Computed values

| Formula | Symmetry | System | Method | Result |
|---|---|---|---|---|
| L11 PdAg | - | face: (0 1 2), rich: Ag | r2SCAN | E_surf of the energetically preferred (012) termination in the Ag-rich limit 1.04 J/m2; work function Φ of the lowest-energy (012) surface termination at the Ag-rich limit 4.48 eV |
| NaLa2Rh3PdGe3(112) slab | P-4m2, no. 115 | - | r2SCAN | surface energy γ 0.89 J/m2 |